First-principles data

formula	space group	case	functional	remark	surface energy γ [J m⁻²]	experiment
C14 ZrAl2	-	(10-10) surface, 13.7 Å thick layer	PET-OMAD-S (machine-learned potential)	-	1.75	-
full-Heusler CrCo2Al	-	(110) surface, 8.0 Å thick layer	PBEsol	doubtful	2.55	-
zinc-blende ZnSe	F-43m	(110) surface, 12.0 Å film	TPSS	doubtful: it includes the strain energy of another functional's geometry	0.30	surface energy 0.6 J/m² ((110) face, fracture energy, fracture experiments)
wurtzite AlP	P63mc	(10-10) surface, 10.0 Å film	r2SCAN	doubtful: it includes the strain energy of another functional's geometry	0.92	-
Ga3PAsSb	P3m1	(11-20) surface, 4.0 Å film	LDA	-	0.59	-
monoclinic NbTe2	-	(010) surface, 5.5 Å thick layer	r2SCAN	doubtful: it includes the strain energy of another functional's geometry	0.46	-
α-LiFeO2-type LiInO2	-	(110) surface, 9.2 Å thick layer	r2SCAN	-	1.63	-
ordered Mg2Si0.5Ge0.5	R-3m, rhombohedral	(11-20) surface, 11.2 Å thick layer	PET-OMat-S (machine-learned potential)	-	0.77	-